Calculations on BaLaZn2Sn2 (P-3m1) with DFT (r2SCAN) yield a N(E) within ~0.2 eV of EF of 0.425 states/eV per atom, an intraband plasma frequency ωp (isotropic average) of 2.213 eV, an unscreened plasma energy in the basal plane of 2.698 eV, a direction-averaged ρλ of 34.58 10⁻¹⁶ Ω m² and a bulk resistivity × MFP, basal plane of 23.30 10⁻¹⁶ Ω m².

Calculations on CaMg5As4 (P-3m1) with MS1 yield an average electron effective mass of 0.36 m0.

Calculations on CsNaCdSnS4 (I-4, tetragonal) with DFT (LDA) yield a calculated energy band gap of 1.73 eV.

Calculations on L12 TiAl3 (Pm-3m) (+4.5% shear strain between [110] and [001]) with hybrid DFT (HSE06) yield a calculated energy band gap of 0.00 eV. Experimentally, unstrained TiAl3 (phase not stated) has a band gap of 0 eV (metallic, no gap).

Calculations on LiCu3 (Pm-3m, cubic) with PBEsol+SOC yield a N(E) within ~0.4 eV of EF of 0.302 states/eV per atom.

Calculations on Cs2PbCl4Br2 (I4/mmm) with DFT (PBEsol) (remark: doubtful) yield a harmonic average of the effective mass of holes over crystal directions of 1.278 m0.

With PET-OMat-S+D3(BJ) (machine-learned potential), we obtain for Al3NP2 (P3m1, trigonal) (-3% biaxial strain parallel to (0001)) a volume per atom of 16.0 Å^3/atom.

Calculations on VSe (P63/mmc) (+2% uniaxial strain along [0001]) with DFT (PBEsol) (remark: not the ground state) yield a N(E) within ~0.2 eV of EF of 1.062 states/eV per atom, a Fermi-surface average of vF of 2.262 10⁵ m/s, a DOS spin polarization near EF of 46.14 %, a max. atomic spin moment ms of 1.806 Bohr magnetons, an E_strained − E_unstrained of 1.527 meV per atom and a uniaxial stress σ (positive in tension) of 1.394 GPa.

With MACE-MPA-0 (machine-learned potential), we obtain for Ti4Zn (I4/mmm) (-2.4% biaxial strain in the (100) plane) an E_strained − E_unstrained of 12.37 meV per atom and an average in-plane stress (tensile positive) of -5.018 GPa.

Calculations on Al2TaC3 (P-3m1, trigonal) (+2% biaxial (10-10) strain at constant perpendicular cell length) with MACE-MPA-0 (machine-learned potential) (remark: without LO-TO splitting) yield an ω_max(Γ) of 576 cm^-1.

Calculations on GaB2P3 (P3m1) (+1.6% biaxial strain in the (0001) plane) with DFT (LDA) yield a volume per atom of 14.4 Å^3/atom.

With G0W0+BSE, we obtain for CsNO3 (Pmmn) a lowest direct exciton binding energy of 4.439 eV and a real part of the complex refractive index at 589 nm with excitonic effects of 1.551. In experiments on CsNO3 (hexagonal, P31), the refractive index is 1.55.

Calculations on Mg2Zn2STe3 (Pmm2, orthorhombic) (+3% [100] uniaxial strain) with PBEsol+U yield a volume per atom of 27.8 Å^3/atom.

With PET-MAD-S 1.6 (machine-learned potential), we obtain for Cu3AsS4 (P-43m) (+2% biaxial strain in the (111) plane) (remark: without LO-TO splitting) an ω_max(Γ) of 311 cm^-1.

With DFT (PBEsol), we obtain for CdSiF6 (R-3, rhombohedral) a minimum optical phonon frequency ω_min at the Γ point (imaginary modes negative) of 106.5 cm^-1.

Calculations on CdSiN2 (I-42d, tetragonal) (-1.5% biaxial strain parallel to (001)) with vdW-DF2 yield an E_strained − E_unstrained of 3.796 meV per atom and an average in-plane stress (tensile positive) of -3.195 GPa.